Compound & Case & Theory & Remark & Result \\
\hline
hcp Os (10-11)[1-210] symmetric tilt grain boundary & - & r²SCAN & not checked against measurements & work of separation relative to the crystal's relaxed free surfaces 6.69 J/m^2; bulk W_sep on the GB planes 7.46 J/m^2 \\
amorphous SiO2 with 4.1 OH/nm² & reaction O-[C4H12NSi]* + HfCp(NMe2)3 → O-Hf(C5H5)(NMe2)2* + [C4H12NSi]NMe2 (HfCp(NMe2)3 = (cyclopentadienyl)tris(dimethylamido)hafnium) at a full inhibitor layer of bis(dimethylamino)dimethylsilane (bound by SiMe2(NMe2)2 + H* → SiC4H12N* + C2H7N; 2.1 per nm²), less one molecule per cell,, 1.45 nm² cell, gas at 10 Pa & transition-state theory on ωB97M-V//r2SCAN+rVV10 & not checked against measurements; one patch of a glass that a learned potential made; the reference layer relaxed to a lower form; the slab has a lower form; with estimated vibrations & log₁₀ of the net reaction rate per surface site (s⁻¹) at 150 °C, side reactions ignored -15.6; log₁₀ of the net reaction rate per surface site (s⁻¹) at 250 °C, side reactions ignored -13.2; log₁₀ of the net reaction rate per surface site (s⁻¹) at 350 °C, side reactions ignored -11.5 \\